First-principles data

Formula	Symmetry	System	Functional	Work function Φ [eV]
La6Ge2SbTe3	C2/m	(11-2) surface	r2SCAN+rVV10	3.28
Ge2 Ta3(221)	P4/mbm, #127	-	PBEsol	4.36
Hf4AlC3	P63/mmc	(10-10) surface	r2SCAN	3.70
B2 Pd5(100)	C2/c, #15	-	r2SCAN	4.54
Sr3Au4Al4	Immm	(110) surface	r2SCAN	2.60
Ge3 Ir1 Sr1(100)	I4mm, #107	-	r2SCAN	3.90
platinum monoboride(0001)	R-3m, #166	-	PBEsol	5.06
As1 Hf1 Mn1(112)	Pnma, #62	-	r2SCAN	3.98
Pd2AgGa	P4/mmm	(103) surface	r2SCAN	4.59
La2 Sn1 Te1(24-1)	C2/c, #15	-	r2SCAN+rVV10	3.63
N3 Sc2 Ta1(203)	Pnma, #62	-	r2SCAN+rVV10	2.19
CeAg2Si2	I4/mmm	(103) surface	r2SCAN	3.86
Ag1 In1(001)	Pnma, #62	-	RPBE	3.78
Pd5B	P21/c	(021) surface	r2SCAN	4.57
MgCo2Ge2	I4/mmm	(001) surface, no spin	r2SCAN	3.38
La2PdCu5	P21/m	(21-1) surface	r2SCAN	3.33
Zr4RuPd	I422	(112) surface	r2SCAN	3.96
La2Te	I4/mmm	(112) surface	r2SCAN+rVV10	2.85
Ni2 Si3 Zr2(010)	Cmcm, #63	spin-paired calculation	r2SCAN	4.29
titanium tritelluride(100)	P21/m, #11	-	r2SCAN+rVV10	4.62
Er1 H1 Si1(130)	Cmcm, #63	-	r2SCAN	3.88
HfGe2	Cmcm	(001) surface	r2SCAN+rVV10	4.30
Sc3IrO	Cmcm	(010) surface	r2SCAN+rVV10	3.52
Pd1 Si1 Zr4(211)	P4/mcc, #124	-	r2SCAN	3.95